{"formula": "an SnS-type monolayer of GeS", "case": "relaxed from a polar start", "xc": "PBEsol with spin-orbit coupling", "remark": "not checked against measurements", "valence band maximum relative to the vacuum above (at 0.75 of the way from Γ to X) [eV]": -4.604, "EC − E_vac,top at 0.80 of the Γ→Y path [eV]": -3.391}
{"formula": "bilayer of GaSe-type In2SSe (Se-In-In-S from the bottom) on InSe in AbbA BaaB stacking", "case": "sites lettered from the bottom, anions in capitals, strained to a common lattice", "xc": "LDA", "remark": "not checked against measurements", "VBM energy with the top-side vacuum level set to zero [eV]": -6.068, "EC − E_vac,top [eV]": -4.930}
{"formula": "an α-In2Se3-type monolayer of In2S3", "case": "at -2% biaxial strain, relaxed from a polar start, fourfold metal below and sixfold above", "xc": "r²SCAN+rVV10", "remark": "not checked against measurements; another form is lower than the polar one", "VB maximum at 0.17 of the Γ-to-M segment (upper vacuum level set to zero) [eV]": -7.297, "EC(Γ) − E_vac,top [eV]": -5.637}
{"formula": "5-layer stack of MoS2 in AbA BcB CbC BcB CaC stacking", "case": "sites lettered from the bottom, anions in capitals", "xc": "HSE06 on r²SCAN+rVV10 geometries", "remark": "not checked against measurements", "valence band maximum at the Γ point with respect to the top-surface vacuum level [eV]": -5.817, "VBM weight on layer 1 from the bottom [%]": 4, "VBM weight on layer 2 from the bottom [%]": 22, "VBM weight on layer 3 from the bottom [%]": 35, "VBM weight on layer 4 from the bottom [%]": 30, "VBM weight on layer 5 from the bottom [%]": 9}
{"formula": "a stack of WS2, MoS2 and WS2 (bottom to top) in AbA CaC AcA stacking", "case": "sites lettered from the bottom, anions in capitals, strained to a common lattice", "xc": "HSE06 on r²SCAN+rVV10 geometries", "remark": "not checked against measurements", "valence band maximum at the Γ point with respect to the top-surface vacuum level [eV]": -5.715, "VBM weight on layer 1 from the bottom [%]": 34, "VBM weight on layer 2 from the bottom [%]": 46, "VBM weight on layer 3 from the bottom [%]": 20, "conduction band minimum at K relative to the top vacuum level [eV]": -4.210, "fraction of the CBM state localized on layer 1 from the bottom [%]": 0.00}
{"formula": "parallel heterobilayer of HfS2 on ZrS2 with AbC AbC stacking", "case": "sites lettered from the bottom, anions in capitals, strained to a common lattice", "xc": "optB86b-vdW", "remark": "not checked against measurements", "VBM energy with the top-side vacuum level set to zero [eV]": -6.474, "EC − E_vac,top [eV]": -5.461}
{"formula": "an α-In2Se3-type monolayer of Ga2Se3", "case": "at -1% biaxial strain, relaxed from a polar start, fourfold metal below and sixfold above", "xc": "HSE06 on r²SCAN+rVV10 geometries", "remark": "not checked against measurements", "VB maximum at 0.28 of the Γ-to-M segment (upper vacuum level set to zero) [eV]": -6.541, "CBM energy at the M point referenced to the top-surface vacuum level [eV]": -4.652}
{"formula": "R-type WS2 homobilayer with AbA BcB stacking", "case": "under a vertical pressure of 4 GPa, sites lettered from the bottom, anions in capitals", "xc": "rev-vdW-DF2 with spin-orbit coupling", "remark": "not checked against measurements", "valence band maximum at the Γ point with respect to the top-surface vacuum level [eV]": -5.352, "VBM weight on layer 1 from the bottom [%]": 45, "VBM weight on layer 2 from the bottom [%]": 55, "EC − E_vac,top at 0.53 of the Γ→K path [eV]": -4.329, "fraction of the CBM state localized on layer 1 from the bottom [%]": 69, "fraction of the CBM state localized on layer 2 from the bottom [%]": 31}
{"formula": "parallel-stacked MoSe2-on-WSe2 heterobilayer in the AbA BcB configuration", "case": "sites lettered from the bottom, anions in capitals, strained to a common lattice", "xc": "optB86b-vdW", "remark": "not checked against measurements", "VBM energy with the top-side vacuum level set to zero [eV]": -5.301, "EC − E_vac,top [eV]": -4.023}
{"formula": "monolayer SnTe (SnS type)", "case": "at -4% biaxial strain, relaxed from a polar start", "xc": "PBEsol with spin-orbit coupling", "remark": "not checked against measurements; it has no polar well", "VB maximum position w.r.t. the vacuum above the slab (at 0.80 of the Γ→Y segment) [eV]": -3.425, "conduction band minimum relative to the vacuum above (at 0.80 of the way from Γ to X) [eV]": -3.271}
{"formula": "single-layer HfSe2 stacked on polar single-layer CuInP2Se6", "case": "√3×√3 on 1×1 cells, rotated by 30°, the polar layer strained to fit, the polar layer's dipole towards HfSe2, which lies on its side with the Cu", "xc": "rev-vdW-DF2 with spin-orbit coupling", "remark": "not checked against measurements", "valence band maximum relative to the vacuum above (at Γ in the supercell's folded zone) [eV]": -5.486, "VBM weight on layer 1 from the bottom [%]": 4, "VBM weight on layer 2 from the bottom [%]": 96, "conduction band minimum relative to the vacuum above (at M in the supercell's folded zone) [eV]": -5.172, "fraction of the CBM state localized on layer 1 from the bottom [%]": 2, "fraction of the CBM state localized on layer 2 from the bottom [%]": 98}
{"formula": "3-layer stack of BN in Ab Bc Ca stacking", "case": "sites lettered from the bottom, anions in capitals", "xc": "rev-vdW-DF2", "remark": "not checked against measurements", "VBM energy with the top-side vacuum level set to zero [eV]": -5.764, "EC − E_vac,top [eV]": -1.555}
{"formula": "R-type MoSe2 homobilayer with AbA BcB stacking", "case": "sites lettered from the bottom, anions in capitals", "xc": "rev-vdW-DF2 with spin-orbit coupling", "remark": "not checked against measurements", "valence band maximum at the Γ point with respect to the top-surface vacuum level [eV]": -5.364, "VBM weight on layer 1 from the bottom [%]": 47, "VBM weight on layer 2 from the bottom [%]": 53, "EC − E_vac,top at 0.56 of the Γ→K path [eV]": -4.205, "fraction of the CBM state localized on layer 1 from the bottom [%]": 59, "fraction of the CBM state localized on layer 2 from the bottom [%]": 41}
{"formula": "van der Waals heterostructure of monolayer MoSe2 on polar monolayer Ga2Se3 (α-In2Se3 structure)", "case": "2×2 on √3×√3 cells, rotated by 30°, the polar layer strained to fit, the polar layer's dipole away from MoSe2, which lies on its sixfold side", "xc": "r²SCAN+rVV10", "remark": "not checked against measurements", "valence band maximum relative to the vacuum above (at K in the supercell's folded zone) [eV]": -5.585, "VBM weight on layer 1 from the bottom [%]": 0.00, "VBM weight on layer 2 from the bottom [%]": 100, "CBM at Γ of the folded supercell Brillouin zone, referenced to the top vacuum level [eV]": -4.959, "fraction of the CBM state localized on layer 1 from the bottom [%]": 94, "fraction of the CBM state localized on layer 2 from the bottom [%]": 6}
{"formula": "bilayer of H-WSTe (S-W-Te from the bottom) on WSe2 in AbA BcB stacking", "case": "sites lettered from the bottom, anions in capitals, strained to a common lattice", "xc": "rev-vdW-DF2 with spin-orbit coupling", "remark": "not checked against measurements", "valence band maximum at the Γ point with respect to the top-surface vacuum level [eV]": -3.819, "VBM weight on layer 1 from the bottom [%]": 56, "VBM weight on layer 2 from the bottom [%]": 44, "EC − E_vac,top at 0.56 of the Γ→K path [eV]": -3.337, "fraction of the CBM state localized on layer 1 from the bottom [%]": 5, "fraction of the CBM state localized on layer 2 from the bottom [%]": 95}
{"formula": "parallel bilayer of CdI2-type PbCl2 on InSe in AbbA CaB stacking", "case": "sites lettered from the bottom, anions in capitals, strained to a common lattice", "xc": "optB86b-vdW", "remark": "not checked against measurements", "VBM energy with the top-side vacuum level set to zero [eV]": -5.998, "EC − E_vac,top [eV]": -4.706}